| compound | symmetry | method | elastic stiffness coefficient c13 [GPa] | elastic stiffness coefficient c33 [GPa] | elastic stiffness coefficient c44 [GPa] | Poisson's ratio (Hill) |
|---|---|---|---|---|---|---|
| HfZr2S2Se4 | P3m1 | vdW-DF2 | 8.43 | 30.10 | 6.42 | 0.247 |